According to r²SCAN+SOC, BaGa4Ge3 in P4/mmm has an energy of formation of -0.19 eV per atom.